compound; case; theory; remark; net Al deposition per ALD cycle at 200 °C [atoms/nm²]; net Ru deposition per ALD cycle at 200 °C [atoms/nm²]
thermal ALD of RuAl on Al-terminated RuAl(100) from Ru(EtCp)2, then AlH(CH3)2; doses: 10 Pa for 2 s then 100 Pa for 10 s, with 5 s purges; a mean-field microkinetic model on RPBE//rev-vdW-DF2 (worse than guessing on published processes); "this model missed its lab check; depends on steps whose barriers are unknown; the model has no sink for the precursor's carbon, so any that stays limits growth; no growth of RuAl, with solid Al4C3 favoured; that may be false, as this functional puts deposition too far uphill; not yet steady"; 0.22; 0.00